When a (001) slab of ScBa<sub>2</sub>O<sub>4</sub> (I4/mmm, No. 139) (19.8 Å thick) is calculated with AM05 (remark: doubtful: it includes the strain energy of another functional's geometry), the surface energy per unit area is 0.5 J m⁻².
We ran GGA-PBEsol on a (010) slab of NbTaO<sub>5</sub> (P2<sub>1</sub>/m, No. 11) (3.8 Å thick) and found that its surface energy per unit area is 0.6 J m⁻².
We ran MACE-MPA-0 (machine-learned potential) on a (10-10) slab of SnCdEu (P6<sub>3</sub>mc, No. 186) (4.2 Å thick) and found that its surface energy per unit area is 0.8 J m⁻².
We ran MS-PBEl on a (100) slab of BiMg<sub>8</sub> (I4/mmm, No. 139) (9.7 Å thick) (remark: doubtful: it includes the strain energy of another functional's geometry) and found that its surface energy per unit area is 0.7 J m⁻².
We ran GGA-PBEsol on a (110) slab of ZnAg<sub>2</sub>Mg (Fm-3m, No. 225) (4.5 Å thick) and found that its surface energy per unit area is 0.9 J m⁻².
When the (110) surface of SnAu (Pm-3m) (7.4 Å film) is calculated with LDA (remark: doubtful: it includes the strain energy of another functional's geometry), the surface energy per unit area is 0.6 J m⁻².
When the (10-10) surface of Sc3Pd2Ni (P-3m1) (11.8 Å film) is calculated with r²SCAN, the surface energy per unit area is 1.5 J m⁻².
When a (010) slab of Mo<sub>4</sub>W<sub>3</sub>Ta (Immm, No. 71) (4.5 Å thick) is calculated with r²SCAN, the surface energy per unit area is 3.1 J m⁻².
We ran PET-MAD-S 1.6 (machine-learned potential) on a (001) slab of MgSrGe<sub>3</sub> (Cmcm, No. 63) (8.1 Å thick) and found that its surface energy per unit area is 0.7 J m⁻².
When a (001) slab of Sn<sub>2</sub>CuBa (Cmcm, No. 63) (6.9 Å thick) is calculated with MS-PBEl (remark: doubtful: it includes the strain energy of another functional's geometry), the surface energy per unit area is 0.7 J m⁻².
We ran GGA-PBEsol on a (101) slab of PbBaCl<sub>4</sub> (P4/mmm, No. 123) (16.3 Å thick) and found that its surface energy per unit area is 0.2 J m⁻².
When a (11-20) slab of Pd<sub>2</sub>LaBaP<sub>2</sub> (P-3m1, No. 164) (4.2 Å thick) is calculated with r²SCAN, the surface energy per unit area is 1.1 J m⁻².
We ran LDA on a (110) slab of Pd<sub>2</sub>YMg (P4/mmm, No. 123) (9.5 Å thick) (remark: doubtful: it includes the strain energy of another functional's geometry) and found that its surface energy per unit area is 1.2 J m⁻².
We ran rev-vdW-DF2 on a (010) slab of AgPtY (Cmcm, No. 63) (9.5 Å thick) (remark: doubtful: it includes the strain energy of another functional's geometry) and found that its surface energy per unit area is 1.7 J m⁻².
When a (11-20) slab of Cd<sub>5</sub>SSe<sub>3</sub>Te (R3m, No. 160) (4.3 Å thick) is calculated with PET-MAD-S 1.6 (machine-learned potential), the surface energy per unit area is 0.3 J m⁻².
We ran PET-MAD-S 1.6 (machine-learned potential) on a (100) slab of SnPbS<sub>2</sub> (Pmmn, No. 59) (6.2 Å thick) and found that its surface energy per unit area is 0.6 J m⁻².